Calculations on AlGaZnO4 (R3m, #160) (+3% uniaxial strain along [11-20], other dimensions held) with GGA-PBE yield an elastic strain energy of 6.969 meV per atom and an applied uniaxial stress (σ > 0 for tension) of 7.130 GPa.
Calculations on CuP2BiSe6 (P-31c, #163) (+1.5% uniaxial strain along [11-20]) with MACE-MPA-0+D3(BJ) (machine-learned potential) yield an elastic strain energy of -0.497 meV per atom and an applied uniaxial stress (σ > 0 for tension) of 0.417 GPa.
With PET-OMat-S (machine-learned potential), we obtain for ordered Cd0.5Hg0.5BeS2 (P3m1, #156) (-0.75% uniaxial strain along [0001]) an elastic strain energy of 0.475 meV per atom and an applied uniaxial stress (σ > 0 for tension) of -0.977 GPa.
With rigid-ion Morse (force field), we obtain for Ba2TiSnO6 (Fm-3m, #225) (+1.2% biaxial strain in the (001) plane) an elastic strain energy of 2.798 meV per atom and a direction-averaged in-plane stress σ_ip (positive for tension) of 2.735 GPa.
Calculations on Ga2AlAs3 (P3m1, #156) (+3% biaxial strain in the (0001) plane, other dimensions held) with GGA-PBEsol yield an elastic strain energy of 21.14 meV per atom and a direction-averaged in-plane stress σ_ip (positive for tension) of 4.605 GPa.
Calculations on CaZn2P2 (P-3m1, #164) (-3% uniaxial strain along [0001], other dimensions held) with GGA-PBEsol yield an elastic strain energy of 7.356 meV per atom and an applied uniaxial stress (σ > 0 for tension) of -4.128 GPa.
Calculations on Nb2MnSi6 (C222) (+2% biaxial strain in the (001) plane) with MACE-MPA-0 (machine-learned potential) yield an elastic strain energy of 9.808 meV per atom and a direction-averaged in-plane stress σ_ip (positive for tension) of 5.413 GPa.
With GGA-PBE, we obtain for ordered In0.6Al0.4As0.4Sb0.6 (Imm2, #44) (-3% uniaxial strain along [001]) an elastic strain energy of 3.817 meV per atom and an applied uniaxial stress (σ > 0 for tension) of -1.267 GPa.
Calculations on h-boron nitride (+1.5% biaxial strain in the (0001) plane) with DFT-LDA yield an elastic strain energy of 13.22 meV per atom and a direction-averaged in-plane stress σ_ip (positive for tension) of 15.82 GPa.
Calculations on In3P2Sb (P3m1, #156) (+2% biaxial strain in the (0001) plane) with GGA-PBEsol yield an elastic strain energy of 7.042 meV per atom and a direction-averaged in-plane stress σ_ip (positive for tension) of 2.159 GPa.
Calculations on stishovite (silica) (-2.4% uniaxial strain along [110]) with DFT-LDA yield an elastic strain energy of 9.091 meV per atom and an applied uniaxial stress (σ > 0 for tension) of -16.36 GPa.
Calculations on TiTaWMo (Cmm2, #35) (-0.8% biaxial strain in the (010) plane) with EAM (force field) yield an elastic strain energy of 2.542 meV per atom and a direction-averaged in-plane stress σ_ip (positive for tension) of -3.074 GPa.